Within r2SCAN, Ta3Fe8Pt (R3m) is found to have a shear elastic modulus of 104 GPa, a modulus of elasticity of 267 GPa, a Poisson's ratio (μ) of 0.28, a volumetric mass density of 12.4 g/cm^3, a bulk modulus of elasticity of 199 GPa and a universal elastic anisotropy index of 0.29.

Within r2SCAN, ordered Ba0.5Sr0.5Zn (Pmc21, orthorhombic) is found to have a shear elastic modulus of 8.0 GPa, a modulus of elasticity of 21.6 GPa, a Poisson's ratio (μ) of 0.34, a volumetric mass density of 4.42 g/cm^3, a bulk modulus of elasticity of 22.9 GPa and a universal elastic anisotropy index of 0.62.

Sr2Rh6P5 (I4/mmm, tetragonal) was studied in r2SCAN, where its shear elastic modulus equals 51.0 GPa, its modulus of elasticity equals 132 GPa, its Poisson's ratio (μ) equals 0.30, its volumetric mass density equals 6.96 g/cm^3, its bulk modulus of elasticity equals 98.9 GPa and its universal elastic anisotropy index equals 2.0.

Within r2SCAN+U, V2OF5 (P1, triclinic) is found to have a shear elastic modulus of 42.4 GPa, a modulus of elasticity of 85.5 GPa, a Poisson's ratio (μ) of 0.01, a volumetric mass density of 3.52 g/cm^3, a bulk modulus of elasticity of 22.9 GPa and a universal elastic anisotropy index of 3.2.